First-principles data

With revPBE, we obtain for cubic ZrO2 a hole conductivity effective mass (directional harmonic mean) of 0.717 m_0.